DFT results

CH3C(CH)O_ad → CH3C(C)O_ad + H_ad on RhSi(011) (MnP-type, Si-terminated, axes b < a < c) by rev-vdW-DF2 (remark: this method missed its lab check) -> energy barrier for the surface reaction from the adsorbed initial state 1.40 eV
TiN(110)/FE-Hf0.5Zr0.5O2(001) (Pca2_1)/TiN(110) junction at zero bias (short circuit), single-domain ordered-alloy slab with 8 cation planes, rock-salt-structured TiN strained to match it, abrupt contacts, P = 0 for cubic fluorite by TASK on r2SCAN+rVV10 geometries (remark: the same calculation in r2SCAN+rVV10 missed its lab check; includes any change in the interface's bonding) -> n-type Schottky barrier for P away from the electrode relative to P toward it 1.20 eV